DFT results

When an O atom occupying a N lattice site paired with a C atom occupying a Si lattice site in beta-Si3N4 (charge -2, C1 symmetry, local vibrational mode: the 2nd highest of 2 found about its light atoms, in a phonon gap) is calculated with r2SCAN meta-GGA (remark: may lie within the host's longitudinal optical band), the angle of the mode eigenvector to the crystallographic c axis at the defect's carbon atom is 33 °.
When the gas-phase reaction PtCl → Pt + Cl is calculated with r²SCAN-D4//PBE0-D3(BJ) (remark: not checked against measurements; spin-orbit coupling is treated only roughly; a ground state's spin is unsure; the program warned about an electronic state), the BDE_298 is 317.5 kJ mol⁻¹.
We ran LAK on r²SCAN geometries on a Zn atom (bonded to 4 O; 2.48 Å from the defect) at interstitial H (charge +1; as a hydroxyl; nearest metals Zn at 2.5 Å, Zn at 2.5 Å, In at 2.8 Å, In at 2.8 Å and Ga at 2.9 Å) in a-InGaZnO4 at a low density of 5.24 g/cm³ (remark: such values missed their lab check; a learned potential made the glass; includes a lasting rearrangement of the glass) and found that its ⁶⁷Zn quadrupolar coupling constant C_Q is -23.9 MHz.
When ion-pair production in the gas phase (e + CoCl(OH) → CoCl⁺ + OH⁻ + e) is calculated with B2GP-PLYP-D3(BJ)//ωB97X-D3(BJ) (remark: not checked against measurements), the minimum energy thermochemically required for the reaction at 0 K is 11.05 eV.
We ran optB88-vdW//rev-vdW-DF2 on AlBrCl2 adsorbed on Al/Sc-terminated Al3Sc(111) (remark: the same calculation in rev-vdW-DF2 missed its lab check on binding energies) and found that its ΔG_ads (harmonic approximation, 200 °C, 10 Pa) is -0.73 eV, its ΔG_ads (harmonic approximation, 300 °C, 10 Pa) is -0.48 eV and its ΔG_ads (harmonic approximation, 400 °C, 10 Pa) is -0.24 eV.
When a rock-salt MgO supercell with 8 of its 16 Mg atoms replaced by Ca (one special quasirandom structure, stress-free, space group P1, pseudo-cubic axes ordered a ≤ b ≤ c) is calculated with DFT (PBEsol) (remark: not checked against measurements; includes local shifts around the defects), the average polar shift of Mg in the a direction is 0.007 Å, the mean polar off-centring of magnesium along the b axis is 0.001 Å, the mean Mg polar displacement ⟨uc⟩ is 0.002 Å and the point-charge polarization with formal ionic charges is 0.5 μC cm⁻².
We ran PW6B95-D3(BJ)//ωB97X-D3(BJ) (ωB97X-V for some structures) on the reactant complex of the gas-phase oxidative addition MoCp(CO)(NO) + HCl → MoHCpCl(CO)(NO) (singlet spin state) (remark: not checked against measurements) and found that its relative enthalpy at 298 K (vs. separated reactants) is -68.4 kJ mol⁻¹.
We ran PBEsol ΔSCF on r²SCAN+rVV10 geometries on a surface Ni atom (bonded to 6 Al and 4 Ni, and to Br of the adsorbate; 0.2 Å below the adsorbate-free surface's top heavy atom; one of 2 alike) beside adsorbed atomic Br on clean (110)-oriented NiAl surface (adsorbed at a surface density of 1.08 × 10¹⁴ per cm²) (remark: its lab check passed, but had no case like this) and found that its Ni 2p3/2 XPS peak position on a Fermi-referenced binding-energy scale calibrated with one measured line is 852.49 eV and its binding energy offset of the nickel 2p3/2 photoemission peak from the substrate's own peak is -0.38 eV.
We ran rev-vdW-DF2 on the elementary step TiI4* + AlH2* → AlH2I* + TiI3* on the Al-terminated (110) surface of γ-TiAl (remark: this method puts whole depositions too far uphill; an adsorbed state has a lower form, perhaps behind a barrier; a bond is so stretched that an adsorbate may be little more than its pieces) and found that its energy of reaction with all species adsorbed separately is -1.84 eV.
When the reaction HfCl4* + Si* → HfCl3* + SiCl* on Si-terminated HfSi(210) (axes b < c < a) is calculated with RPBE//rev-vdW-DF2 (remark: the barrier may be too low, as DFT didn't follow the whole path), the barrier height from the separately adsorbed reactants is 1.53 eV.
When an O vacancy near the interface of monoclinic HfO2(001) on amorphous SiO2 (0.2 Å into the monoclinic HfO2 from interface 1, at a site bonded to 2 Hf + 1 Si) is calculated with TASK (remark: one site in one model; a metastable level in HSE06; the same calculation in HSE06 missed its lab check), the CTL (+1/0) relative to the m-HfO2 VBM is 2.47 eV.
We ran r2SCAN meta-GGA on Al [Fm-3m] (in tension along [211], other stresses relaxed) (remark: past the first instability in r2SCAN) and found that its shortest interatomic distance d(Al–Al) at the highest stress for pairs that were neighbours before straining is 2.75 Å and its maximum Al-Al distance at maximum stress among pairs that are neighbors at zero strain is 3.18 Å.